{"compound": "CsTlO2", "space_group": "No. 160", "method": "DFT (r2SCAN)", "volumetric mass density [g/cm^3]": 8.32, "energy relative to competing phases [meV per atom]": 48, "energy of cohesion [eV per atom]": 3.14}
{"compound": "Li4Mn2(CN2)N2", "space_group": "No. 139", "method": "DFT (r2SCAN)", "maximum on-site magnetic moment [Bohr magnetons]": 3.41, "spontaneous magnetization [T]": 0.00, "energetic preference for ferromagnetism over the lowest-lying alternative ordering [meV per magnetic atom]": -833}
{"compound": "MgZnS2", "space_group": "Pna21", "method": "DFT (r2SCAN)", "heat of formation [eV per atom]": -1.31}
{"compound": "YThW2N6", "space_group": "I-42m", "method": "DFT (r2SCAN)", "magnetic moment [Bohr magnetons per atom]": 0.00}
{"compound": "Bi7O6S2F5", "space_group": "No. 107", "method": "r2SCAN+rVV10", "volume per atom [Å³/atom]": 16.1}
{"compound": "TaV2B4", "space_group": "No. 71", "method": "DFT (r2SCAN)", "bulk elastic modulus [GPa]": 299}
{"compound": "SiH3Br", "space_group": "No. 14", "method": "r2SCAN+D4", "magnetic moment [Bohr magnetons per atom]": 0.00}
{"compound": "KNaMgTe2", "space_group": "No. 2", "method": "DFT-PBE", "G [GPa]": 6, "Young's modulus E [GPa]": 17}